Calculated properties

## O vacancy plus S close to the interface between monoclinic-phase HfO2(001) and amorphous SiO2, located in the monoclinic-phase HfO2, 0.2 Å off interface #1
HISS results
remark: one site in one model; the defect moves or rebonds away from this site; not checked against measurements
binding energy (positive if bound) relative to a free S atom (Fermi level at mid-gap of monoclinic HfO2): 1.20 eV

## an O vacancy with added S near the interface of amorphous SiO2 on amorphous InGaZnO4, 3.3 Å into the amorphous InGaZnO4 from interface 1
r2SCAN results
remark: one site in one model; includes a wider rearrangement of the stack; a lower structure may be missing; the passivant doesn't stay bonded at the defect; an unsure charge correction; not checked against measurements
dissociation energy for release of a free S atom, EF = E_VBM of a-InGaZnO4: 8.78 eV
binding energy with respect to atomic S (positive = exothermic binding) at EF = EV + Eg/2 of amorphous InGaZnO4: 5.76 eV
binding energy of S relative to a free S atom (positive if bound), Fermi level at the CBM of amorphous InGaZnO4: 2.74 eV

## O vacancy with added S near the amorphous HfO2/amorphous In3GaZn2O8 interface, 0.1 Å from interface 1 on the amorphous HfO2 side
r2SCAN results
remark: one site in one model; a lower state of another sort isn't counted; a lower structure may be missing; the defect moves or rebonds away from this site; includes a wider rearrangement of the stack; its depth differs with its charge; not checked against measurements
binding energy with respect to atomic S (positive = exothermic binding) at EF = EV + Eg/2 of amorphous In3GaZn2O8: 1.79 eV

## O vacancy with added S near the amorphous Al2O3/amorphous InGaZnO4 interface, 0.2 Å from interface 1 on the amorphous InGaZnO4 side
HSE06 results
remark: one site in one model; a lower structure may be missing; the passivant doesn't stay bonded at the defect; includes a wider rearrangement of the stack; an unsure charge correction; its depth differs with its charge; not checked against measurements
dissociation energy for release of a free S atom, EF = E_VBM of a-InGaZnO4: 10.67 eV
binding energy with respect to atomic S (positive = exothermic binding) at EF = EV + Eg/2 of amorphous InGaZnO4: 5.42 eV